amorphous In-Zn mixed oxide with a molar In-to-Zn ratio of 2:1, defect-free
functional: HSE06 ΔSCF on r2SCAN geometries
remark: such values missed their lab check; a learned potential made the glass
change in the mean binding-energy difference O 1s less In 3d (relative to crystalline In2O3, mean over 8 quenched samples): -0.13 eV
change in the mean binding-energy difference O 1s less In 3d (relative to crystalline In2O3, lowest of 8 quenched samples): -0.18 eV
change in the mean binding-energy difference O 1s less In 3d (relative to crystalline In2O3, highest of 8 quenched samples): -0.10 eV
scatter (1σ) of the change in the mean binding-energy difference O 1s less In 3d (over 8 quenched samples): 0.03 eV
change in the mean binding-energy difference O 1s less Zn 2p (relative to crystalline ZnO, mean over 8 quenched samples): -0.47 eV
change in the mean binding-energy difference O 1s less Zn 2p (relative to crystalline ZnO, lowest of 8 quenched samples): -0.57 eV

amorphous In2O3, defect-free, quenched sample 5
functional: r2SCAN ΔSCF
remark: such values missed their lab check; a learned potential made the glass
change in the mean binding-energy difference O 1s less In 3d (relative to crystalline In2O3): -0.15 eV

a-In–Ga–Zn–O with cation ratio In:Ga:Zn = 10:1:1, defect-free, melt-quenched sample 5
functional: LAK ΔSCF on r2SCAN geometries
remark: such values missed their lab check; a learned potential made the glass
change in the mean binding-energy difference O 1s less In 3d (relative to crystalline In2O3): -0.12 eV
change in the mean binding-energy difference O 1s less Ga 2p (relative to crystalline β-Ga2O3): -0.50 eV
change in the mean binding-energy difference O 1s less Zn 2p (relative to crystalline ZnO): -0.45 eV

amorphous In-Ga-Zn oxide (In:Ga:Zn = 1:1:4), defect-free
functional: LAK ΔSCF on r2SCAN geometries
remark: such values missed their lab check; a learned potential made the glass
change in the mean binding-energy difference O 1s less In 3d (relative to crystalline In2O3, highest of 6 quenched samples): 0.19 eV
scatter (1σ) of the change in the mean binding-energy difference O 1s less In 3d (over 6 quenched samples): 0.07 eV
change in the mean binding-energy difference O 1s less Zn 2p (relative to crystalline ZnO, mean over 6 quenched samples): -0.28 eV
change in the mean binding-energy difference O 1s less Zn 2p (relative to crystalline ZnO, lowest of 6 quenched samples): -0.39 eV
change in the mean binding-energy difference O 1s less Zn 2p (relative to crystalline ZnO, highest of 6 quenched samples): -0.13 eV
scatter (1σ) of the change in the mean binding-energy difference O 1s less Zn 2p (over 6 quenched samples): 0.1 eV